First-principles data

DFT (r2SCAN) gives a (10$\bar{1}$0)-oriented surface of AlCNSi (space group P3m1) a surface energy of 1.24 J/m2.
DD-r²SCANH with spin-orbit coupling gives Ag2VO2(PO4) (space group C2/m) a computed band gap of 3.86 eV.
r²SCAN+rVV10 predicts that SSiTe (space group P2$_{1}$/c) has a formation energy of -0.39 eV/atom.
DFT (r2SCAN) gives AlGeLiSe$_{4}$ (space group I$\bar{4}$) a bulk modulus of 29 GPa.
DD-r²SCANH with spin-orbit coupling gives scheelite-type BaWO4 (space group I41/a) a computed band gap of 7.87 eV.
DFT (r2SCAN) predicts that Sb$_{4}$Sc$_{5}$Se (space group Immm) has a volume of 24.4 Å³/atom.
DFT (r2SCAN) gives a (100)-oriented surface of AsGe$_{2}$Pd$_{8}$ (space group C2/m) a surface energy of 1.32 J/m2.
r²SCANh predicts that Ge$_{7}$O$_{40}$Sr$_{24}$Zr (space group Imm2) has a computed band gap of 4.28 eV.